Simulation summary

## wurtzite AlN [P63mc], Al-on-N antisite defect, charge +1, spin 3/2, about C3v symmetry, nucleus: Al with 3 N at 1.85 to 1.86 Å and 1 Al at 2.37 Å, 2.37 Å from the atom with the most spin, mean of 3 alike
PBEsol on HSE06 geometries results
remark: the isotropic part lacks core polarization
isotropic ²⁷Al hyperfine coupling a: 66.5 MHz
axial ²⁷Al hyperfine coupling b (A∥ = a + 2b): 8.99 MHz

## sinoite (Si2N2O), Al substituting for Si complexed with interstitial H, charge +1, spin 1/2, about C1 symmetry, nucleus: Al with 1 O at 1.68 Å and 3 N at 1.78 to 1.93 Å, part of the defect, 1.88 Å from the atom with the most spin
r2SCAN on HSE06 geometries results
remark: the isotropic part lacks core polarization
isotropic ²⁷Al hyperfine coupling a: -21.0 MHz
axial ²⁷Al hyperfine coupling b (A∥ = a + 2b): 0.37 MHz